Computed values

Crystal & Case & Method & Remark & Result \\
\hline
defect complex of an oxygen vacancy and an added hydrogen atom near the a-SiO$_{2}$/a-InGaZnO$_{4}$ heterointerface (model 2) & at a depth of 1.3 Å in amorphous InGaZnO$_{4}$ from interface 2 & HSE06 & one site in one model & total spin moment in charge state +1 0.00 Bohr magnetons; shortest interatomic distance from the H atom to a bonded neighbour, In, charge state +1 1.855 Å; net atomic charge on the H atom from IAO population analysis, charge state +1 -0.33 e \\
V_O near the nitrided SiO$_{2}$/polar-face 4H-SiC interface & 2.0 Å inside amorphous SiO$_{2}$ from interface 1 between nitrided SiO$_{2}$ and the (0001) Si face of 4H-SiC, 2-fold Si-coordinated site & HSE06 & one site in one model & total spin moment in charge state +1 1 Bohr magnetons; closest Si–Si distance across the vacancy at charge +1 4.28 Å; largest Hirshfeld atomic magnetic moment, on Si, in charge state +1 0.61 Bohr magnetons \\